DFT results

When substitutional B (B(Ge)) in α-germanium (charge state -1) is calculated with HSE06 (remark: from a small supercell, whose images affect the defect strongly), the separation between the boron atom and each of its 4 nearest germanium atoms is 2.16 Å and the spring constant along the B–Ge axis for each of the 4 nearest Ge atoms is 5.7 eV/Å².